crystal & symmetry & method & result \\
\hline
CuZnSn$_{2}$O$_{6}$ & #146 & MACE-MPA-0 (machine-learned potential) & B$_{0}$ 170 GPa \\
orthorhombic BiNiO3 & Pnma & DFT (LDA) & E$_{form}$ -1.33 eV atom⁻¹ \\